Simulation summary

A F–C defect pair (F_O–C_Si) in alpha-quartz silica [P3221] (charge +1, atom: F with 1 Si at 1.60 Å, part of the defect) was studied in DFT-r2SCAN, where its QTAIM atomic charge of F in the ground state equals -0.84 e.

Within r2SCAN on r2SCAN+rVV10 geometries, an F atom (in F4S, which has no bond to the surface; bonded to S; one of 2 alike) of reacted SF6 (split into F4S (with no bond to the surface) and 2 × F (on Si)) on Si(100)-(2×1) with every dimer capped by one OH and one H, the OH groups aligned on one side of the row (coverage 0.85 × 10¹⁴ cm⁻²) (remark: other products may be lower) is found to have an atoms-in-molecules (AIM) charge on F in the ground state of -0.66 e.

An F atom (in F4H2MoN; bonded to Mo) of the adsorbed product of the step N-MoF5* + NH3 → N-MoF4(NH2)* + HF (earlier: MoF6 binds at N-H and loses F as HF) on NH2- and NH-covered beta-phase Si3N4(0001) (6.0 and 6.0 per nm², respectively) (coverage 0.67 × 10¹⁴ cm⁻²) was studied in r2SCAN on r2SCAN+rVV10 geometries (remark: the product may have lower forms; less sure, as electrons probably drifted into a level that the hole pulls down), where its final-state partial charge on F from Bader analysis, including the charge of the core hole equals 0.03 e and its gain in QTAIM electron population of the adsorbate due to the core hole (exaggerates the charge transfer) equals 0.37.

An F atom (bonded to W) of intact adsorbed WF6 on amorphous HfO2 with 6.7 OH per nm² (coverage 0.84 per nm²) was studied in r2SCAN on r2SCAN+rVV10 geometries (remark: one small patch, and a learned potential made the glass; partly dissociated, with a bond stretched by over 18%; a bond of the surface opens), where its atoms-in-molecules (AIM) charge on F in the ground state equals -0.67 e, its final-state partial charge on F from Bader analysis, including the charge of the core hole equals 0.01 e and its gain in QTAIM electron population of the adsorbate due to the core hole (exaggerates the charge transfer) equals 0.16.